Simulation summary

| Compound | Space group | Case | Theory | Remark | Result |
|---|---|---|---|---|---|
| Sb4PSe7 | P-3m1 | wavelength: 550, thickness: 10 | DFT-r2SCAN | - | lowest plasma energy E_p over electric-field directions 1.43 eV; ratio of the two largest principal plasma energies (smaller/larger) 1; optical reflectance for 550 nm light 68 %; plasmonic figure of merit −ε′/ε″ at 550 nm 0.21; CIELAB L* 86; a* (+ red, − green) -2 |
| InAsO3 | R3m | - | DFT-r2SCAN | - | r2SCAN phonon thermal conductivity in the a direction at 300 K from Boltzmann transport theory 7.25 W m-1 K-1; component of the lattice thermal conductivity tensor along b at 300 K (DFT-r2SCAN, BTE) 7.25 W m-1 K-1; c-axis phonon thermal conductivity κ_ph at T = 300 K (Boltzmann transport equation, r²SCAN meta-GGA) 6.27 W m-1 K-1; κ-weighted median phonon MFP (r2SCAN, BTE, 300 K) 57.3 nm; directionally averaged lattice thermal conductivity κ_l at 300 K for a monoisotopic composition (Peierls–Boltzmann equation, r2SCAN) 6.92 W m-1 K-1; τ_4ph⁻¹/τ_tot⁻¹ for heat-carrying modes (r2SCAN-BTE, T = 300 K) 12.8 % |
| Cs2ZnTiS4 | Fddd | - | HSEsol | - | net magnetization 0.00 μ_B/atom |
| NaTbO2(100) slab | I41/amd | - | DFT-r2SCAN | 4f levels left out | ionization potential (IP) 4.60 eV |